Q: What does r2SCAN give for the (010) facet of Pt₅Cu in Cmmm (t_film = 11.6 Å)?
A: The work function is 5.68 eV.

Task: estimate the PBEsol+D3 result for the (110) facet of BaCa₂Mg in P4/mmm (t_film = 11.1 Å).
Answer: work function 2.66 eV

Q: What does LDA give for the (101) facet of Ti₅AlPb₂ in I4/mcm (t_film = 11.6 Å)?
A: The work function is 4.00 eV.

Q: What does r2SCAN+SOC give for the (11-20) facet of Hf₄GePN₂ in P-6m2 (t_film = 6.6 Å)?
A: The work function is 3.76 eV.

Experiment gives Fe (Im-3m) a work function of 4.81 eV.
Task: estimate the PBEsol result for the (0001) facet of Fe in R-3m (t_film = 13.5 Å).
Answer: work function 5.32 eV

Q: What does r2SCAN give for the (100) facet of AgCu₄Al₂ in I4/mmm (t_film = 7.5 Å)?
A: The work function is 4.08 eV.

Q: What does vdW-DF2 give for the (311) surface of Ni2B in Fm-3m (8.7 Å film)?
A: The work function is 4.57 eV.

Q: What does vdW-DF give for the (110) facet of IrPtSi in F-43m (t_film = 11.9 Å)?
A: The work function is 5.00 eV.

Q: What does OFR2 give for a slab cut parallel to the (001) plane of HfZr₂Rh₃ (roughly 15 angstroms thick, using the ordered phase's crystallographic axes, outermost rhodium atoms replaced by cobalt)?
A: The work function is 3.73 eV.

Q: What does PBEsol give for the (110) surface of Nb5Pt4Cu in P4/mmm (3.9 Å film)?
A: The work function is 4.33 eV.

Task: estimate the HSE06 result for the (110) facet of NbRuNiAl in F-43m (t_film = 6.4 Å).
Answer: work function 4.35 eV

Q: What does HSE06 give for the (10-10) surface of K2AlF6 in P-3m1 (9.7 Å film)?
A: The work function is 8.51 eV.

Q: What does LDA give for the (100) facet of VPd₅ in Cmmm (t_film = 7.7 Å) (remark: doubtful)?
A: The work function is 5.06 eV.

Q: What does WC give for the (100) facet of TaPd in P4/nmm (t_film = 9.8 Å)?
A: The work function is 3.79 eV.

Task: estimate the r2SCAN result for a slab cut parallel to the (11-20) plane of BaAuSn (t ≈ 12 Å, outermost Sn atoms replaced with Pb).
Answer: work function 3.52 eV

Q: What does LDA give for an atomically thin sheet of SnSb₃Te₆ in Cm (number of layers: 2)?
A: The work function is 5.04 eV.